Simulation summary

compound	symmetry	system	experimental value	theory	remark	result
Ca3Al2As4	C2/c	elements: metals	-	r2SCAN+rVV10	-	lowest E_f (antisite pair) 2.82 eV
UZrN2	R-3m	-	-	r2SCAN+rVV10	-	mean atomic volume 13.2 Å³ per atom
pilsenite (Bi4Te3)	-	-	density 8.45 g/cm³ (pilsenite)	r2SCAN+rVV10	-	ρ 8.35 g/cm³; ΔE vs. competing phases -8 meV atom⁻¹; cohesive energy (E_coh) 2.73 eV per atom; total DOS at the Fermi energy 0.02 per eV per atom
Al2SeS2	Cc	-	-	r²SCAN	-	self-trapping energy of the hole polaron 0.13 eV; self-trapped hole (STH) level above Ev 0.60 eV
Hg3BeS4	I-42m	(102) slab	-	r²SCAN	-	surface energy γ 0.29 J/m²
Bi8MnAl7(BO3)16	C2	-	-	r²SCAN	the magnetic order is undecided	largest atom-resolved magnetic moment 3.13 μ_B; magnetisation μ0M 0.04 T; lowest energy among non-FM spin configurations, referenced to FM 0.0 meV per magnetic atom
Sc16AlGe15O56	R-3m	-	-	r²SCAN	the magnetic order is undecided	magnetization M 0.01 μB/atom
Gd2S3-type Y2O3	Pnma	-	Y2O3 (Ia-3): bulk modulus 145 GPa	r²SCAN	-	bulk elastic modulus 156 GPa
TiIn7Ga8Sb16	I-42m	-	-	r2SCAN+rVV10	-	elastic shear modulus 25 GPa; E 64 GPa
Sr2Au3Zn5	Ibam	(101) slab	-	r²SCAN	-	surface energy γ 0.76 J/m²
Cu2GaAlTe4	I-4	-	-	Slack's formula on r2SCAN+rVV10's elastic constants	-	κL (Slack, 300 K) 3.4 W/m·K
Ta5As4	I4/m	-	-	r²SCAN	-	ρ 12.00 g/cm³; ΔE vs. competing phases -13 meV atom⁻¹; cohesive energy (E_coh) 6.29 eV per atom; total DOS at the Fermi energy 0.29 per eV per atom
Cr3Si-type triniobium aluminide	-	(321) slab	-	r2SCAN+rVV10	-	surface energy γ 2.52 J/m²
Sc11Ga20RuO48	P1	-	-	r²SCAN	-	E_form -2.59 eV per atom
Hf2Zr2N3	C2/m	-	-	r²SCAN	-	ρ 10.19 g/cm³; ΔE vs. competing phases 32 meV atom⁻¹; cohesive energy (E_coh) 7.21 eV per atom; total DOS at the Fermi energy 0.35 per eV per atom
Tb4ZnSe3	I4/mmm	-	-	r²SCAN	-	E_form -1.66 eV per atom